First-principles data

## Bi2ZnMnO6 in P4mm
r²SCAN+U results
Mn-site μ_spin magnitude (incl. SOC): 2.43 μB

## Cs₂RbUCl₆ in Pmmn, #59
r²SCAN+U results
U-site μ_spin magnitude (incl. SOC): 2.60 μB
net spin moment with SOC: 2.90 μB per formula unit

## Sr2FeHfO6 in P4/mmm
r²SCAN+U results
Fe-site μ_spin magnitude (incl. SOC): 3.44 μB
net spin moment with SOC: 4.00 μB per formula unit

## CmO₂ in Fm3̄m, #225
r2SCAN meta-GGA results
magnitude of the Cm spin magnetic moment with spin-orbit coupling: 5.69 μB
O-site μ_spin magnitude (incl. SOC): 0.16 μB
net spin moment with SOC: 5.82 μB per formula unit

## K5PtO2Te in P4/mmm
r²SCAN+rVV10 results
Pt-site μ_spin magnitude (incl. SOC): 0.38 μB
O-site μ_spin magnitude (incl. SOC): 0.20 μB

## Cs3Ag2NpBr9 in P-3m1
r²SCAN+rVV10 results
Np-site μ_spin magnitude (incl. SOC): 2.91 μB

## TaV2Al4 in I4/mmm
r2SCAN meta-GGA results
V-site μ_spin magnitude (incl. SOC): 1.47 μB

## Rh3PtB in C2/m
r2SCAN meta-GGA results
Pt-site μ_spin magnitude (incl. SOC): 0.36 μB
net spin moment with SOC: 1.88 μB per formula unit

## Fe₂NiAuN in P4/mmm, #123
r2SCAN meta-GGA results
Fe-site μ_spin magnitude (incl. SOC): 2.73 μB

## MgInNpCl₆ in P3̄1c, #163
r²SCAN+U results
Np-site μ_spin magnitude (incl. SOC): 3.58 μB
net spin moment with SOC: 3.88 μB per formula unit

## Hf₅ZrFe₆ in Cmmm, #65
r2SCAN meta-GGA results
Fe-site μ_spin magnitude (incl. SOC): 0.96 μB

## Lu₂PuO₆ in Immm, #71
r2SCAN meta-GGA results
Pu-site μ_spin magnitude (incl. SOC): 2.01 μB

## K2CeBiS4 in P2/m
r²SCAN+rVV10 results
Ce-site μ_spin magnitude (incl. SOC): 0.98 μB
net spin moment with SOC: 0.99 μB per formula unit

## TlInNpBr₆ in P4₂nm, #102
r²SCAN+U results
Np-site μ_spin magnitude (incl. SOC): 2.86 μB

## Ta₆Cr₅Fe in Immm, #71
r2SCAN meta-GGA results
Ta-site μ_spin magnitude (incl. SOC): 0.16 μB
Fe-site μ_spin magnitude (incl. SOC): 0.49 μB
net spin moment with SOC: 3.13 μB per formula unit

## NaUSb₂S₆ in R3, #146
r²SCAN+rVV10 results
U-site μ_spin magnitude (incl. SOC): 1.09 μB
net spin moment with SOC: 0.93 μB per formula unit

## BaGeReO6 in P312
r2SCAN meta-GGA results
Re-site μ_spin magnitude (incl. SOC): 0.40 μB

## RbTlPuF₆ in P3̄1c, #163
r²SCAN+U results
Pu-site μ_spin magnitude (incl. SOC): 3.36 μB
net spin moment with SOC: 3.86 μB per formula unit

## LiTl₃Co₂Cl₈ in P3̄m1, #164
r²SCAN+U+rVV10 results
Co-site μ_spin magnitude (incl. SOC): 2.56 μB

## Ta₄Nb₅V in P4/mmm, #123
r2SCAN meta-GGA results
V-site μ_spin magnitude (incl. SOC): 1.62 μB

## K2PuBr2Cl4 in C2/m
r²SCAN+rVV10 results
Pu-site μ_spin magnitude (incl. SOC): 3.68 μB
net spin moment with SOC: 3.86 μB per formula unit

## CoPt₅ in C2/m, #12
r2SCAN meta-GGA results
Co-site μ_spin magnitude (incl. SOC): 2.27 μB
net spin moment with SOC: 3.32 μB per formula unit

## MnAu2Sn6 in Immm
r2SCAN meta-GGA results
Mn-site μ_spin magnitude (incl. SOC): 3.78 μB
net spin moment with SOC: 3.49 μB per formula unit

## Ag₃ReI₂Br₆ in C2/m, #12
r²SCAN+rVV10 results
Re-site μ_spin magnitude (incl. SOC): 1.60 μB
net spin moment with SOC: 1.98 μB per formula unit

## Pd₇Pt₃Cu₂ in P2/m, #10
r2SCAN meta-GGA results
Pd-site μ_spin magnitude (incl. SOC): 0.04 μB
Pt-site μ_spin magnitude (incl. SOC): 0.04 μB
net spin moment with SOC: 0.40 μB per formula unit

## FrHgAmSe3 in Cmcm
r²SCAN+rVV10 results
Am-site μ_spin magnitude (incl. SOC): 5.81 μB
net spin moment with SOC: 5.85 μB per formula unit

## Rb₃PaNp₂Se₆ in C2/m, #12
r²SCAN+rVV10 results
Pa-site μ_spin magnitude (incl. SOC): 1.16 μB
Np-site μ_spin magnitude (incl. SOC): 3.64 μB
net spin moment with SOC: 9.66 μB per formula unit

## Cu₂Fe₃Sb(PO₄)₆ in P1, #1
r²SCAN+U results
Cu-site μ_spin magnitude (incl. SOC): 0.72 μB
Fe-site μ_spin magnitude (incl. SOC): 4.01 μB
net spin moment with SOC: 5.00 μB per formula unit

## SrYb₄Si₅O₁₇ in P2₁/m, #11
r2SCAN meta-GGA results
Yb-site μ_spin magnitude (incl. SOC): 0.87 μB

## Hf2ZrCu9 in R-3m
r2SCAN meta-GGA results
Zr-site μ_spin magnitude (incl. SOC): 0.25 μB
net spin moment with SOC: 0.84 μB per formula unit

## Na3Np3SnS8 in R-3m
r2SCAN meta-GGA results
Np-site μ_spin magnitude (incl. SOC): 3.34 μB
net spin moment with SOC: 10.84 μB per formula unit

## Co24Pt5 in I-43m
r2SCAN meta-GGA results
Co-site μ_spin magnitude (incl. SOC): 1.99 μB
Pt-site μ_spin magnitude (incl. SOC): 0.30 μB
net spin moment with SOC: 46.12 μB per formula unit